Computed values

With r2SCAN, we obtain for CaPd4Sb2 in P42/mnm a spectral extent of optical hyperbolicity of 0.00 eV and an average imaginary part of the interband relative permittivity (800–2500 nm) of 47.
Calculations on La2Pd3Al4Si in P-4m2, no. 115 with r2SCAN yield a spectral extent of optical hyperbolicity of 0.00 eV and an average imaginary part of the interband relative permittivity (800–2500 nm) of 38.
With r2SCAN, we obtain for Ta3Nb4Au2 in C2/m, no. 12 a spectral extent of optical hyperbolicity of 0.00 eV and an average imaginary part of the interband relative permittivity (800–2500 nm) of 63.
Calculations on Cu2AuGa2 in C2/m with r2SCAN yield a spectral extent of optical hyperbolicity of 0.00 eV and an average imaginary part of the interband relative permittivity (800–2500 nm) of 50.
With r2SCAN, we obtain for LaPt2Ga5 in Immm, no. 71 a spectral extent of optical hyperbolicity of 0.00 eV and an average imaginary part of the interband relative permittivity (800–2500 nm) of 32.
With r2SCAN, we obtain for Sr2Ca2Zn in I4/mmm, no. 139 a spectral extent of optical hyperbolicity of 0.00 eV and an average imaginary part of the interband relative permittivity (800–2500 nm) of 27.
Calculations on YSc2Pt2In3 in Amm2, no. 38 with r2SCAN yield a spectral extent of optical hyperbolicity of 0.00 eV and an average imaginary part of the interband relative permittivity (800–2500 nm) of 38.
Calculations on BaAu4Sn in Cmcm, no. 63 with r2SCAN yield a spectral extent of optical hyperbolicity of 0.00 eV and an average imaginary part of the interband relative permittivity (800–2500 nm) of 33.
Calculations on La2Mg12Ag5 in R-3m, no. 166 with r2SCAN yield a spectral extent of optical hyperbolicity of 0.00 eV and an average imaginary part of the interband relative permittivity (800–2500 nm) of 48.
Calculations on Mg4Ga2Bi in I-4m2 with r2SCAN yield a spectral extent of optical hyperbolicity of 0.00 eV and an average imaginary part of the interband relative permittivity (800–2500 nm) of 50.
With r2SCAN, we obtain for Ca2Ag4Al5 in Immm, no. 71 a spectral extent of optical hyperbolicity of 0.00 eV and an average imaginary part of the interband relative permittivity (800–2500 nm) of 45.
Calculations on Sr2CaPd4Zn3 in P-4m2 with r2SCAN yield a spectral extent of optical hyperbolicity of 0.00 eV and an average imaginary part of the interband relative permittivity (800–2500 nm) of 38.